Calculated properties

Calculations on gaseous SiFClI2 (name: chlorofluorodiiodosilane) with G0W0@ωB97X-D3(BJ)//ωB97X-D3(BJ) (remark: not checked against measurements) yield a vertical ionization energy from occupied level 13 (counted from the HOMO, degenerate levels as one) of 21.6 eV, a vertical ionization energy from occupied level 14 (counted from the HOMO, degenerate levels as one) of 22.4 eV, a vertical ionization energy from occupied level 15 (counted from the HOMO, degenerate levels as one) of 26.2 eV and a vertical ionization energy from occupied level 16 (counted from the HOMO, degenerate levels as one) of 37.8 eV. With HSE06 on r²SCAN+rVV10 geometries, we obtain for layered hexagonal AlN (layers constrained to be planar) with 8.33% of the cations replaced by Y atoms that fill adjacent basal planes one after another (variable-cell relaxation to zero stress, Al$_{44}$Y$_{4}$N$_{48}$ supercell) (remark: not checked against measurements) an energy relative to the wurtzite phase of 218.0 meV per formula unit. With rev-vdW-DF2//r²SCAN+rVV10, we obtain for the reaction Fe* + 2 Cl* + 2 HI(g) → Fe vacancy + FeI2(g) + 2 HCl(g) at a top Fe atom (originally bonded to 5 Cl) on FeCl2(10-14) (1.50 nm² cell) (remark: r2SCAN+rVV10 missed its lab check on which materials etch; includes a rearrangement of the surface; its electronic state is in doubt; the vacancy's form may be peculiar to r2SCAN+rVV10) an overall reaction energy per removed atom of 1.33 eV. With r2SCAN, we obtain for wurtzite AlN with Be on 4.17% of the cation sites and Si on 4.17% of the cation sites (stress-free, one quasi-random Al44Be2Si2N48 cell, uniform polarization reversal through the layered hexagonal structure) (remark: not checked against measurements) a ferroelectric switching energy barrier of 250.3 meV per formula unit, a ΔE between final and initial polarization states, E$_{final}$ − E$_{initial}$, with dopants kept on their original sites of -0.6 meV per formula unit and a ferroelectric polarization P$_{s}$ along c, half of the total reversal 2P_s of 136.4 μC/cm2. Calculations on Re in an interstitial position ($\mathrm{Re_{i}}$) in WSi$_{2}$ (space group I4/mmm, No. 139) with r2SCAN (remark: not checked against measurements; may not be converged with the cell's size) yield a solution energy of Re relative to bulk Re of 8.34 eV. With PBEsol on HSE06 geometries, we obtain for an O vacancy (charge 0; 2.2 Å into the amorphous SiO2 from the interface; nearest its centre are Si at 1.3 Å, Si at 1.4 Å and O at 2.3 Å) in a stack of SiO$_{2}$ on Si$_{0.75}$Ge$_{0.25}$(001) biaxially strained to the Si lattice constant (remark: atoms' shifts narrowly missed their lab check; one small model of the interface; the alloy is an ordered stand-in) a defect-induced initial-state ΔE$_{B}$(O 1s) for one atom at a distance of 3.3 Å from the defect center of 0.04 eV, a defect-induced initial-state ΔE$_{B}$(O 1s) for one atom at a distance of 3.5 Å from the defect center of 0.04 eV, a defect-induced initial-state Si 2p binding-energy shift averaged over 2 atoms 3.7 Å from the defect center of 0.03 eV, a defect-induced initial-state ΔE$_{B}$(O 1s) for one atom at a distance of 3.8 Å from the defect center of -0.01 eV, an initial-state ΔBE(Si 2p) due to the defect (single atom, lower ΔBE of 2 site types 3.9 Å from defect center) of 0.01 eV and a defect-induced Si 2p core-level binding energy shift (initial-state approximation, single atom at 3.9 Å from the defect centre, higher-valued of 2 groups there) of 0.16 eV. Calculations on F$_{2}$ on amorphous HfO$_{2}$ bearing 6.7 nm⁻² F (coverage 0.84 per nm², reacted: split into 2 × F (on Hf), 1 F-F bond opened) with HSE06-D3//r²SCAN+rVV10 (remark: not checked against measurements; one small patch, and a learned potential made the glass; the surface is metastable, as it has a lower form; other products may be lower) yield an E$_{ads}$ for reactive adsorption from the gas phase (negative if exothermic) of -3.73 eV. With RPBE on rescaled rev-vdW-DF2 geometries, we obtain for ε-TaN(10-11), N-terminated, with one N at 2.4 Å depth replaced by Ta (off-site relaxation of Ta) (remark: the same calculation in rev-vdW-DF2 missed its lab check on pure metals; metastable, as a structure with a displaced host atom lies over 1 eV lower; reference state: metastable, as a structure with a displaced host atom lies over 1 eV lower) a ΔE$_{seg}$ (this site minus the equivalent site at 4.8 Å depth) of -2.25 eV. With r2SCAN, we obtain for interstitial N in wurtzite AlN (space group P63mc) (net spin 1 μB at charge -2 and 0 μB at charge -3) (remark: one charge is never the lowest (negative U); this method missed its lab check) a triple acceptor level (3-/2-) above E$_{v}$ of 3.71 eV and a triple acceptor level (3-/2-) below E$_{c}$ of 1.20 eV. With r²SCAN+rVV10, we obtain for a free-standing (-111) film of 6 cation layers cut from monoclinic (P21/c) HfO2 (bare, doped with 2 Dy for Hf and 1 O vacancy per 44 Å² cell, dopants in the second cation layer) (remark: not checked against measurements; includes a move of the O vacancy to the surface) a shortest Dy–vacancy distance d(Dy–V_O) of 4.53 Å. With HSE06-D3(BJ)//r²SCAN+rVV10, we obtain for the ligand transfer O* + NbCl5 → O-NbCl4* + Cl*, which hands Cl to a top Ga atom (originally bonded to 3 O) on bare (010) surface of β-Ga$_{2}$O$_{3}$ (1.37 nm² slab cell) (remark: not checked against measurements; a barrierless path may exist; a higher saddle may lie on the way; includes a rearrangement of the surface; the surface is metastable, as it has a lower form) an activation barrier in the reverse direction of 0.97 eV. Calculations on Ag on Pb's site in galena (PbS) (space group Fm-3m) (with the pure elements as reservoirs) with r²SCAN+rVV10 with HSE06 band edges (remark: not checked against measurements) yield a defect formation energy E^f for a mid-gap Fermi level of 1.14 eV and a ground-state defect charge for E$_{F}$ − E$_{V}$ = E$_{g}$/2 of -1 e. With B2GP-PLYP-D3(BJ)//ωB97X-D3(BJ), we obtain for the gas-phase dissociative electron attachment e⁻ + YCl2(NHtBu) → YCl2⁻ + NHtBu (remark: not checked against measurements) a thermochemical threshold at 0 K of 2.58 eV. With r2SCAN, we obtain for an O atom (bonded to 2 Ga and 2 Zn; 3.46 Å from the defect) at an O vacancy with one H 3.9 Å away (charge -1; as H on metal; the missing O was bonded to 1 In, 2 Ga and 1 Zn; the metals nearest to the vacant site are Zn at 1.5 Å, Ga at 1.8 Å, Ga at 2.1 Å, Zn at 2.6 Å and In at 3.6 Å) in In-Ga-Zn oxide (amorphous, 2:3:1 metal atomic ratio) (remark: such values missed their lab check; a learned potential made the glass; metals trap two of the electrons, and in HSE06 such forms are almost never as stable as charge +1) an electric quadrupole coupling constant C_Q of the O-17 nucleus of -3.23 MHz and a η$_{Q}$ of 0.41. Calculations on the aqueous cleavage of the Ge-Si bond of Ge(OH)F2-SiH3 (a cluster model of SiGe) by water (3 further explicit waters, in pure water, associative path) with LC-ωPBE-D3(BJ)/SMD//B3LYP-D4 (remark: this method missed its lab check; ωB97M-V's barriers for Ge and SiGe are far above those from measured etch rates) yield an overall free-energy barrier ΔG‡ (25 °C, largest climb from the reactants or any earlier minimum) of 194.2 kJ/mol and a log10 k (Eyring, per bond, k in s⁻¹, 25 °C, pure water) of -21.2. Calculations on the reaction Mo(C6H6)2(g) + 2/3 Si3H8(g) → MoSi2(s) + C6H6(g) + 3 C2H2(g) + 8/3 H2(g) with r²SCAN+rVV10//rev-vdW-DF2 (remark: this method missed its lab check, putting depositions too far uphill) yield an electronic energy change of the reaction, ΔE of 4.04 eV, a thermodynamic driving force as ΔG of reaction at 200 °C, each gas at 1 bar of 0.33 eV, a thermodynamic driving force as ΔG of reaction at 300 °C, each gas at 1 bar of -0.36 eV and a thermodynamic driving force as ΔG of reaction at 400 °C, each gas at 1 bar of -1.06 eV.